Calculated properties

Q: What does HSE06 give for PaSn₂O₄Cl in P4/mmm?
A: The computed min. direct gap is 2.14 eV.

Q: What does r²SCAN+rVV10 give for a (0001)-oriented surface of MgAl₂Se₂S₂ in R3̄m?
A: The ionization potential is 6.74 eV.

Q: What does the study of a defect (r²SCAN+rVV10, against HSE06's band edges, with one trapped carrier's self-interaction removed) give for a Si-for-P substitution (Si_P) in SbPO₄ in P2₁/m?
A: The defect formation energy at mid-gap under the most favorable growth conditions is 0.22 eV.

Q: What does HSE06+D3 give for Te₅O₁₂F₆ in P3̄?
A: The V/N is 12.0 A^3/atom.